{"formula": "Ba5YTe6", "sg": "C2/m", "xc": "r2SCAN+rVV10", "mean energy of the filled tellurium 5p states measured from the Fermi level [eV]": -3.41}
{"formula": "InNi2Se2S", "sg": "Cc", "xc": "DFT-r2SCAN", "mean energy of the filled selenium 4p states measured from the Fermi level [eV]": -4.06, "number of 3p electrons per sulfur atom in filled states": 4.8, "mean energy of the filled sulfur 3p states measured from the Fermi level [eV]": -4.69}
{"formula": "SnGaSr2P", "sg": "P21/m", "xc": "r2SCAN+rVV10", "mean energy of the filled tin 5p states measured from the Fermi level [eV]": -1.74, "number of 3p electrons per phosphorus atom in filled states": 4.5, "mean energy of the filled phosphorus 3p states measured from the Fermi level [eV]": -2.28}
{"formula": "Cr4GaMnS8", "sg": "F-43m", "xc": "DFT-r2SCAN", "mean energy of the filled chromium 3d states measured from the Fermi level [eV]": -3.43, "number of 3p electrons per sulfur atom in filled states": 4.7, "mean energy of the filled sulfur 3p states measured from the Fermi level [eV]": -4.61}
{"formula": "GaBa2GeAs", "sg": "Pmmn", "xc": "r2SCAN+rVV10", "mean energy of the filled arsenic 4p states measured from the Fermi level [eV]": -1.73}
{"formula": "Cs3PbBi2", "sg": "Ibam", "xc": "r2SCAN+rVV10", "mean energy of the filled bismuth 6s states measured from the Fermi level [eV]": -10.21, "number of 6p electrons per bismuth atom in filled states": 4.0, "mean energy of the filled bismuth 6p states measured from the Fermi level [eV]": -1.35}
{"formula": "La6SbP2Te3", "sg": "C2/m", "xc": "r2SCAN+rVV10", "mean energy of the filled tellurium 5p states measured from the Fermi level [eV]": -3.54}
{"formula": "LaSrTeSe", "sg": "R3m", "xc": "r2SCAN+rVV10", "mean energy of the filled tellurium 5p states measured from the Fermi level [eV]": -3.71, "number of 4p electrons per selenium atom in filled states": 4.9, "mean energy of the filled selenium 4p states measured from the Fermi level [eV]": -4.30}
{"formula": "Bi3Y8AsTe4", "sg": "R-3m", "xc": "r2SCAN+rVV10", "mean energy of the filled arsenic 4s states measured from the Fermi level [eV]": -11.42, "number of 4p electrons per arsenic atom in filled states": 4.0, "mean energy of the filled arsenic 4p states measured from the Fermi level [eV]": -3.39, "number of 5s electrons per tellurium atom in filled states": 1.6, "mean energy of the filled tellurium 5s states measured from the Fermi level [eV]": -12.72, "number of 5p electrons per tellurium atom in filled states": 4.6}
{"formula": "AuGeS", "sg": "Amm2", "xc": "DFT-r2SCAN", "mean energy of the filled sulfur 3p states measured from the Fermi level [eV]": -4.57}
{"formula": "Mo2NbTe4Se2", "sg": "R3m", "xc": "r2SCAN+rVV10", "mean energy of the filled tellurium 5p states measured from the Fermi level [eV]": -2.96, "number of 4p electrons per selenium atom in filled states": 4.3, "mean energy of the filled selenium 4p states measured from the Fermi level [eV]": -2.99}
{"formula": "ZnEuBaS3", "sg": "Cmcm", "xc": "r2SCAN+rVV10", "mean energy of the filled zinc 3d states measured from the Fermi level [eV]": -8.62, "number of 3p electrons per sulfur atom in filled states": 5.0, "mean energy of the filled sulfur 3p states measured from the Fermi level [eV]": -4.09}